Simulation summary

## reaction Ir(EtCp)(cod)* + O* → Ir(EtCp)* + cyclo[CH(O)CH2CH2CHCHCH2CH2CH]* on Ir(111) precovered with 5.0 O per nm², 1.61 nm² cell, cod: 1,5-cyclooctadiene
rev-vdW-DF2 results
remark: DFT didn't follow the whole path
Ir-C distance in the transition state (breaking bond): 2.12 Å
C-O distance in the transition state (forming bond): 3.19 Å
magnitude of the transition state's imaginary frequency (rigid slab): 122 cm-1
net Bader charge on the adsorbate in the transition state: -0.10 e
zero-point correction to the forward barrier: -0.11 eV